| compound | space group | system | method | remark | ionization potential (semilocal DFT) [eV] | semilocal EA [eV] |
|---|---|---|---|---|---|---|
| GdAlO3 perovskite | Pnma | (112) surface, against: SiC | r²SCAN | about 0.3 eV less on a face of like energy | 7.20 | 2.37 |
| Bi1 F6 Li1 | R-3 | (01-12) slab | r2SCAN+rVV10 | - | 11.08 | 7.08 |